| formula | space group | case | measured | theory | result |
|---|---|---|---|---|---|
| Cd4Sb3As | P21 | temperature: 600, bands: hse06, carriers: holes, doping: 19 | - | strained cells' levels (r2SCAN, without spin-orbit coupling) | deformation potential constant for holes 1.8 eV |
| triclinic Ge5Si3S16 | #1 | - | - | r2SCAN+rVV10 | lowest optical phonon frequency at Γ 12 cm^-1; max. Gamma-point phonon frequency (incl. LO/TO splitting) 585 cm^-1; largest principal static dielectric constant 6.8 |
| beta-Mg2Si | - | - | density 2 g/cm³ (antifluorite) | r²SCAN | crystal density 2.01 g/cm3; ΔE vs. competing phases -87 meV per atom; cohesive energy of the solid 2.90 eV/atom |
| cubic Ir4MgSc3 | #229 | - | - | r²SCAN | heat of formation -0.97 eV/atom |